Computed values

gas-phase reaction GaBr3(py) → GaBr3 + pyridine, py: pyridine by a collision-limit estimate on PBE0-D3(BJ) (remark: not checked against measurements) => upper-limit estimate of log10(k<sub>∞</sub> / s⁻¹) at T = 200 °C 3.5, upper-limit estimate of log10(k<sub>∞</sub> / s⁻¹) at T = 300 °C 6.1, upper-limit estimate of log10(k<sub>∞</sub> / s⁻¹) at T = 400 °C 7.9
gas-phase reaction Ti(NH2)(OMe)3 → Ti(OMe)3 + NH2 by a collision-limit estimate on ωB97M(2)//PBE0-D3(BJ) (remark: not checked against measurements) => upper-limit estimate of log10(k<sub>∞</sub> / s⁻¹) at T = 200 °C -18.5, upper-limit estimate of log10(k<sub>∞</sub> / s⁻¹) at T = 300 °C -12.0, upper-limit estimate of log10(k<sub>∞</sub> / s⁻¹) at T = 400 °C -7.5
gas-phase reaction CuCp(CNMe) → CuCp + CNMe, CNMe: methyl isocyanide by a collision-limit estimate on PBE0-D3(BJ) (remark: not checked against measurements) => upper-limit estimate of log10(k<sub>∞</sub> / s⁻¹) at T = 200 °C -6.8, upper-limit estimate of log10(k<sub>∞</sub> / s⁻¹) at T = 300 °C -2.5, upper-limit estimate of log10(k<sub>∞</sub> / s⁻¹) at T = 400 °C 0.5
gas-phase reaction Al(SiH3)Cl2 → Al(SiH3)Cl + Cl by a collision-limit estimate on ωB97M(2)//PBE0-D3(BJ) (remark: not checked against measurements) => upper-limit estimate of log10(k<sub>∞</sub> / s⁻¹) at T = 200 °C -36.6, upper-limit estimate of log10(k<sub>∞</sub> / s⁻¹) at T = 300 °C -27.2, upper-limit estimate of log10(k<sub>∞</sub> / s⁻¹) at T = 400 °C -20.6
gas-phase reaction AlMeF2 → AlMeF + F by a collision-limit estimate on ωB97M-V//PBE0-D3(BJ) (remark: not checked against measurements) => upper-limit estimate of log10(k<sub>∞</sub> / s⁻¹) at T = 200 °C -56.0, upper-limit estimate of log10(k<sub>∞</sub> / s⁻¹) at T = 300 °C -43.2, upper-limit estimate of log10(k<sub>∞</sub> / s⁻¹) at T = 400 °C -34.3
gas-phase reaction Fe(OAc)3 → Fe(OAc)2 + OAc by a collision-limit estimate on CCSD(T)//PBE0-D3(BJ) (remark: not checked against measurements; the program warned about an electronic state) => upper-limit estimate of log10(k<sub>∞</sub> / s⁻¹) at T = 200 °C -15.5, upper-limit estimate of log10(k<sub>∞</sub> / s⁻¹) at T = 300 °C -9.4, upper-limit estimate of log10(k<sub>∞</sub> / s⁻¹) at T = 400 °C -5.1
gas-phase reaction La(OAc)3 → La(OAc)2 + OAc by a collision-limit estimate on r²SCAN-D4//PBE0-D3(BJ) (remark: not checked against measurements) => upper-limit estimate of log10(k<sub>∞</sub> / s⁻¹) at T = 200 °C -40.0, upper-limit estimate of log10(k<sub>∞</sub> / s⁻¹) at T = 300 °C -29.6, upper-limit estimate of log10(k<sub>∞</sub> / s⁻¹) at T = 400 °C -22.2
gas-phase reaction TiCpF3 → TiCpF2 + F by a collision-limit estimate on PBE0-D3(BJ) (remark: not checked against measurements) => upper-limit estimate of log10(k<sub>∞</sub> / s⁻¹) at T = 200 °C -38.0, upper-limit estimate of log10(k<sub>∞</sub> / s⁻¹) at T = 300 °C -28.3, upper-limit estimate of log10(k<sub>∞</sub> / s⁻¹) at T = 400 °C -21.5
gas-phase reaction Hf(NH2)(OMe)3 → Hf(OMe)3 + NH2 by a collision-limit estimate on PBE0-D3(BJ) (remark: not checked against measurements) => upper-limit estimate of log10(k<sub>∞</sub> / s⁻¹) at T = 200 °C -27.4, upper-limit estimate of log10(k<sub>∞</sub> / s⁻¹) at T = 300 °C -19.4, upper-limit estimate of log10(k<sub>∞</sub> / s⁻¹) at T = 400 °C -13.8
gas-phase reaction TaF5(NMe3) → TaF5 + NMe3 by a collision-limit estimate on ωB97M(2)//PBE0-D3(BJ) (remark: not checked against measurements) => upper-limit estimate of log10(k<sub>∞</sub> / s⁻¹) at T = 200 °C 2.1